Crystal & Case & Theory & Remark & Isotropic ¹³⁹La hyperfine coupling a [MHz] & Axial ¹³⁹La hyperfine coupling b (A∥ = a + 2b) [MHz] \\
\hline
A-lanthanum oxide & H-Y pair (H_i–Y_La), charge 0, spin 1/2, about Cs symmetry, nucleus: La with 7 O at 2.36 to 2.76 Å, 4.81 Å from the atom with the most spin, mean of 2 alike & DD-PBE0 on HSE06 geometries & this charge is never the stable one; the isotropic part lacks core polarization & 23.7 & 3.73 \\